Compound; Space group; Case; Method; Remark; Result
Pca2₁ ZrO2 with 3.12% Ba on cation sites, compensated by vacancies on 1.56% of O sites; -; (001)-oriented film at +3% biaxial strain, single Zr31BaO63 special quasirandom structure, lowest unconstrained polarization-switching path found for 32 formula units; LDA; not checked against measurements; switching barrier 31.7 meV per formula unit
CH3C(C)C(CC)CHCHCC* fragmentation step giving CCCHCHCCC* + CH3CC* on an Ru(0001) slab; -; -; harmonic transition-state theory on rev-vdW-DF2; this method missed its lab check on barriers; "log10 of the forward rate constant in s⁻¹ (200 °C) 2.4; log10 of the forward rate constant in s⁻¹ (300 °C) 4.4; log10 of the forward rate constant in s⁻¹ (400 °C) 5.8; log10 of the backward rate constant in s⁻¹ (300 °C, per site at unit coverages) 2.8"
α-cristobalite SiO2(101) featuring 4.9 non-geminal silanols per nm², after F-for-OH exchange of 3.7 per nm²; -; lateral cell area of 1.63 nm²; r²SCAN+rVV10; from a provisional projection; "mean F-Si ICOHP (added F bonded to 1 Si) -9.15 eV; mean F-Si bond order ICOBI (added F bonded to 1 Si) 0.68"
gaseous SnH3(SH); -; name: trihydrido(sulfanyl)tin; ωB97M-V//ωB97X-D3(BJ); -; "Sn 5p share of the extra electron's orbital in the relaxed anion 39 %; S 3p share of the extra electron's orbital in the relaxed anion 26 %; Sn 5s share of the extra electron's orbital in the relaxed anion 17 %; H 1s share of the extra electron's orbital in the relaxed anion 14 %; root-mean-square radius of the extra electron's orbital in the relaxed anion 2.4 Å"
gas-phase DEA reaction ReO2 + e⁻ → ReO⁻ + O; -; -; CCSD(T)//ωB97X-D3(BJ); not checked against measurements; thermochemical threshold energy at 0 K 5.17 eV
Sn on In's site beside a vacancy of Se in free-standing monolayer InSe; -; -; r²SCAN+rVV10; not checked against measurements; formation energy when neutral (from α-Sn, solid In and solid Se) 3.10 eV
amorphous HfO2 surface bearing 6.7 OH groups per nm²; -; reaction O-H* + ZrCl4 → O-ZrCl3* + HCl (first ligand exchange), 1.19 nm² slab cell; transition-state theory on HSE06-D3(BJ)//r²SCAN+rVV10; "r2SCAN+rVV10 missed its lab check on barriers; one patch of a glass that a learned potential made; the saddle may be that of another motion"; "log10 of the rate constant of crossing the barrier in s⁻¹ (from the adsorbed state, 100 °C) -2.2; log10 of the rate constant of crossing the barrier in s⁻¹ (from the adsorbed state, 200 °C) 1.2; log10 of the rate constant of crossing the barrier in s⁻¹ (from the adsorbed state, 300 °C) 3.4; log10 of the rate constant of crossing the barrier in s⁻¹ (from the adsorbed state, 400 °C) 5.0"
W_6 on TiN(111):O, with O in all sites of the next N layer; -; unreacted adsorbed state; r²SCAN+rVV10; "this method missed its lab check; an idealized termination"; energy of the heaped or upright form less the flat-lying form -0.80 eV
isolated system of one neutral sodium atom and one neutral tungsten atom; -; lowest-lying state found, measured from the free-atom dissociation limit; scalar-relativistic LDA; "not checked against measurements; lacks spin-orbit coupling, which matters here"; interaction energy (2.6 Å apart) -1.414 eV
AlN; P63mc, no. 186; ordered alloy with As on 1 of 8 N sites, B4 parent lattice, cell formula Al8N7As, cell symmetry P3m1, total charge 0; GGA-PBEsol; -; "mean lattice constant a (of the host's cell) 3.227 Å; mean lattice constant c (of the host's cell) 5.155 Å"
bare W(110); -; "reaction Hf(NMe2)4 → C8H23HfN4* + H* (by C-H scission; Hf(NMe2)4 = tetrakis(dimethylamido)hafnium) at a full inhibitor layer of methanethiol (bound by MeSH → CH3S* + ½ H2; 8.1 per nm²), less one molecule per cell,, 1.48 nm² cell, gas at 10 Pa"; transition-state theory on r²SCAN+rVV10; "not checked against measurements; a product has no bond to the surface, and might desorb; an unconfirmed saddle; the reference layer relaxed to a lower form; with estimated vibrations"; "log10 of the net rate per site in s⁻¹, ignoring competing reactions (150 °C) -27.2; log10 of the net rate per site in s⁻¹, ignoring competing reactions (250 °C) -23.3; log10 of the net rate per site in s⁻¹, ignoring competing reactions (350 °C) -20.6"
indium at the coincidence-lattice interface of copper (111) with the tantalum-terminated (0001) face of WC-type TaN; -; solute at its lowest-energy site, one per 0.66 nm², with TaN strained -0.6% and -0.6% to fit a 4:3 surface-cell match at 30° rotation; r²SCAN; an idealized interface, with no sites tried inside the TaN; "shortest In-Cu distance from the solute 2.57 Å; Bader charge of the In solute 0.40 e; Hirshfeld magnetic moment of the In solute 0.00 μB; Voronoi volume of the In solute 12.7 Å³"